Computed values

1. YScP<sub>2</sub> (P4/mmm): vdW-DF3-opt1 excess enthalpy over a mechanical mixture of Fm-3m ScP and Fm-3m YP 52.41 meV atom⁻¹